| compound | symmetry | theory | result |
|---|---|---|---|
| ordered Ba0.25Ca0.75MgPH | I4mm | PET-OMAD-S (machine-learned potential) | elastic constant C44 26.69 GPa; Poisson's ratio from the Hill-averaged bulk and shear moduli 0.237; longitudinal sound speed in the polycrystalline material 5.322 km s⁻¹; polycrystalline shear wave velocity 3.125 km s⁻¹; Debye temperature from elastic constants 393.8 K |
| zinc tin oxide ZnSnO3 | P4/mbm | rigid-ion Morse (force field) | elastic constant C44 28.60 GPa; Poisson's ratio from the Hill-averaged bulk and shear moduli 0.330; longitudinal sound speed in the polycrystalline material 6.012 km s⁻¹; polycrystalline shear wave velocity 3.031 km s⁻¹; Debye temperature from elastic constants 442.5 K |
| Sc5SeO4 | R-3m | MACE-MPA-0 (machine-learned potential) | elastic constant C44 87.98 GPa; Poisson's ratio from the Hill-averaged bulk and shear moduli 0.273; longitudinal sound speed in the polycrystalline material 7.797 km s⁻¹; polycrystalline shear wave velocity 4.356 km s⁻¹; Debye temperature from elastic constants 616.5 K |
| PdPtLiZn | I4/mmm | PET-OMAD-S (machine-learned potential) | elastic constant C44 74.69 GPa; Poisson's ratio from the Hill-averaged bulk and shear moduli 0.319; longitudinal sound speed in the polycrystalline material 4.128 km s⁻¹; polycrystalline shear wave velocity 2.128 km s⁻¹; Debye temperature from elastic constants 300.7 K |
| ordered Mg0.2Cd0.8S0.6Se0.4 | R3m | PET-OMAD-S (machine-learned potential) | elastic constant C44 12.03 GPa; Poisson's ratio from the Hill-averaged bulk and shear moduli 0.377; longitudinal sound speed in the polycrystalline material 3.975 km s⁻¹; polycrystalline shear wave velocity 1.769 km s⁻¹; Debye temperature from elastic constants 201.5 K |
| Rb2GeSe2O8 | R-3m | SevenNet-l3i5 (machine-learned potential) | elastic constant C44 15.43 GPa; Poisson's ratio from the Hill-averaged bulk and shear moduli 0.301; longitudinal sound speed in the polycrystalline material 3.930 km s⁻¹; polycrystalline shear wave velocity 2.099 km s⁻¹; Debye temperature from elastic constants 276.1 K |
| Ta-W compound TaW7 | P4/mmm | EAM (force field) | elastic constant C44 150.2 GPa; Poisson's ratio from the Hill-averaged bulk and shear moduli 0.288; longitudinal sound speed in the polycrystalline material 5.068 km s⁻¹; polycrystalline shear wave velocity 2.763 km s⁻¹; Debye temperature from elastic constants 363.7 K |
| barium iridium scandium oxide Ba2IrScO6 | Fm-3m | DFT-PBEsol | elastic constant C44 86.49 GPa; maximum spin magnetic moment on a single atom 0.917 Bohr magnetons; Poisson's ratio from the Hill-averaged bulk and shear moduli 0.260; longitudinal sound speed in the polycrystalline material 6.139 km s⁻¹; polycrystalline shear wave velocity 3.496 km s⁻¹; Debye temperature from elastic constants 488.3 K |